DFT results

| Compound | Space group | Functional | Result |
|---|---|---|---|
| orthorhombic PbB₄O₇ | #31 | r2SCAN+SOC | valence spin splitting 0.00 meV; conduction spin splitting 0.00 meV |
| hexagonal RbSc(SeO₃)₂ | #186 | r2SCAN+SOC | valence spin splitting 1 meV; conduction spin splitting 0.00 meV |
| orthorhombic BaCaSn₂O₆ | #26 | r2SCAN+SOC | valence spin splitting 0.00 meV; conduction spin splitting 0.00 meV |
| NbIBrCl2 | Immm | r2SCAN+SOC | valence spin splitting 0.00 meV; valence spin splitting coefficient α 0.00 eV Å; conduction spin splitting 0.00 meV; conduction spin splitting coefficient α 0.00 eV Å |
| monoclinic SrNi(PO₄)₂ | #12 | r2SCAN+SOC | valence spin splitting 0.00 meV; valence spin splitting coefficient α 0.00 eV Å; conduction spin splitting 0.00 meV; conduction spin splitting coefficient α 0.00 eV Å |
| LaO(OH) | P21/m | r2SCAN+SOC | valence spin splitting 0.00 meV; valence spin splitting coefficient α 0.00 eV Å; conduction spin splitting 0.00 meV; conduction spin splitting coefficient α 0.00 eV Å |
| tetragonal SrZnPF | #129 | r2SCAN+SOC | valence spin splitting 0.00 meV; valence spin splitting coefficient α 0.00 eV Å; conduction spin splitting 0.00 meV; conduction spin splitting coefficient α 0.00 eV Å |
| monoclinic NaPb₂LaSe₄ | #10 | r2SCAN+SOC | valence spin splitting 0.00 meV; valence spin splitting coefficient α 0.00 eV Å; conduction spin splitting 0.00 meV; conduction spin splitting coefficient α 0.00 eV Å |